Crystal & Case & Method & Remark & Trap energy E$_{T}$ − E$_{v}$ in GaN band-edge reference, vertical transition +2 → +1 [eV] & Structural relaxation energy after vertical charging, q = +2 to q = +1 [eV] & Trap energy E$_{T}$ − E$_{v}$ in GaN band-edge reference, vertical transition +1 → +2 [eV] & Structural relaxation energy after vertical charging, q = +1 to q = +2 [eV] & Mass-weighted distortion ΔQ (+2/+1) [amu^½ Å] \\
\hline
Ga vacancy near the SiO$_{2}$ interface on both polar faces of GaN & 0.6 Å into the GaN from interface 1 (Ga-face (0001) GaN against SiO$_{2}$), site bonded to 3 N + 1 O & DFT-HSE06 & one site in one model; a metastable level; includes a wider rearrangement of the stack; the carrier is trapped on other atoms nearby; this method missed its lab check; includes rebonding & 2.11 & 1.42 & -0.14 & 0.84 & 9.0 \\